Simulation summary

crystal & case & functional & remark & isotropic ²⁹Si hyperfine parameter A_iso [MHz] & anisotropic ²⁹Si hyperfine constant b (A∥ = a + 2b) [MHz] \\
\hline
c-elemental silicon & Te substitutional neighboring a Pt substitutional, charge +1, spin 1/2, about Cs symmetry, nucleus: Si with 4 Si at 2.35 to 2.37 Å, 5.97 Å from the atom with the most spin, mean of 2 alike & r²SCAN on HSE06 geometries & the isotropic part lacks core polarization & -20.5 & -2.75 \\